N substituting for S in rock-salt SrS [Fm-3m] (1 in 27) was studied in MACE-MPA-0 (machine-learned potential), where its substitution energy E_sub equals 3.76 eV.